BEEF-vdW predicts that neutral antisite Al on the Ni sublattice in Al12Ni (space group Im-3, No. 204) (52-atom cell) has a N(E) within ~0.4 eV of E_F of 0.385 states/eV per atom.
N12 predicts that Sc on the Pu site in Ru2PuSi2 (space group I4/mmm, No. 139) (1 in 5) has a N(E) within ~0.4 eV of E_F of 1.399 states/eV per atom, a spin polarisation of the electronic states near the Fermi level of 58.16 %, a net magnetic moment of the simulation cell (spin only) of 19.81 Bohr magnetons and a maximum local spin moment of 4.883 Bohr magnetons.
r2SCAN+rVV10 predicts that Cu4AuHf (space group F-43m, No. 216) has a N(E) within ~0.4 eV of E_F of 0.412 states/eV per atom.
r2SCAN+SOC gives As on the Si site in Ag3SiTe4 (space group I-42m, No. 121) (1 in 5) a N(E) within ~0.4 eV of E_F of 0.449 states/eV per atom.